| Compound | System | Method | Remark | Result |
|---|---|---|---|---|
| interstitial H in a non-crystalline In-Ga-Zn mixed oxide (In:Ga:Zn = 5:1:6 by moles of metal) | 162-atom model no. 5 | HSE06 (relaxed in HSE06) | a learned potential made the glass; the activation energy is too high, to judge by measurements | percolation barrier for migration, referenced to the deepest site, charge +1 1.09 eV |
| amorphous In-Ga-Zn-O (In:Ga:Zn = 3:1:2) | O atom (bonded to 3 In and 1 Zn; 3.50 Å from the defect) at interstitial H (charge -1; as H on metal; nearest metals In at 1.8 Å, Zn at 1.8 Å, In at 2.8 Å, Zn at 2.8 Å and Zn at 3.0 Å) | r²SCAN | not checked against measurements; a learned potential made the glass; usually not the lowest form at this charge; includes a lasting rearrangement of the glass; without the cell's charged background, about 0.2 eV higher per unit of positive charge; with the core hole its sign may differ | O 1s BE shift (initial state only) vs. mean O BE of the defect-free film 0.47 eV; initial-state O 1s core-level binding energy shift relative to the same atom in the defect-free structure -0.01 eV |